| formula | space group | method | electron band mass [m₀] |
|---|---|---|---|
| Ra4PbF10 | R-3m | r2SCAN | 0.55 |
| Tl5Hg2I4Br5 | I4/mcm | r²SCAN+rVV10 | 1.30 |
| CoF2 | Pnma | r²SCAN+U | 24.00 |
| CmWN₃ | Ama2 | r2SCAN | 0.73 |
| C₄₀H₂₈MnN₂O₆ | P1̄ | r²SCAN+rVV10 | 2.40 |
| SrMnP₂O₇ | P2₁/c | r²SCAN+U | 0.59 |
| Li₂NiMn₂O₆ | Cmce | r²SCAN+U | 7.10 |
| Cs₃KIn₂Cl₆ | C2/m | r²SCAN+rVV10 | 0.71 |
| RaSr4Ti5O15 | P4/mmm | r2SCAN | 0.73 |
| RbLiHgBr₄ | P2₁/m | r²SCAN+rVV10 | 0.58 |
| CsK₃Cd₂Sn₂ | Pm | r2SCAN | 0.57 |
| In₅S₅Cl | P2₁/m | r2SCAN | 0.56 |
| Pb₂PaMoO₆ | C2/m | r²SCAN+U | 0.39 |
| NaTlCdF₆ | P4₂nm | r2SCAN | 0.59 |
| NiPdV2O8 | P-3m1 | r²SCAN+U | 6.10 |
| ZrSi₂O₆ | C2/c | r2SCAN | 7.90 |
| RhSbO₄ | I4₁md | r2SCAN | 0.48 |
| PbEuZr₂O₆ | Imm2 | r2SCAN | 0.67 |
| CdCl2-type CdBr₂ | - | r²SCAN+rVV10 | 0.29 |
| AgRuF₅ | C2/c | r2SCAN | 41.00 |
| Pb₂YbSbO₆ | C2/m | r2SCAN | 18.00 |
| C28H28Cl6Fe2N4O2S2 | P-1 | r²SCAN+rVV10 | 12.00 |
| Bi₂OS₂ | Ibam | r²SCAN+rVV10 | 0.36 |
| Rb₂Pu₃ZrO₁₂ | Cm | r2SCAN | 6.20 |